1. calcite-type ferric borate: r²SCAN+U mass density 4.23 g/cm³ [experimental value: density = 4.28 g/cm³ (trigonal, 298 K, X-ray density)]
2. Cu3WSe5 (space group P-421m): r²SCAN+rVV10 mass density 6.26 g/cm³, E_compound − E_competing phases 31 meV/atom, atomization energy per atom 4.11 eV atom⁻¹, density of states at the Fermi energy 0.32 per eV per atom